Simulation summary

## amorphous In-Zn oxide (In:Zn = 1:2), O atom (of those within 4 Å) whose 1s level changes most at an O vacancy holding one H (charge +1)
LAK on r2SCAN geometries results
remark: such values missed their lab check; a learned potential made the glass; some sites include a lasting rearrangement of the glass
5-site mean of the magnitude of C_Q = eQV_zz/h for O-17 bound to 1 In and 3 Zn: 2.35 MHz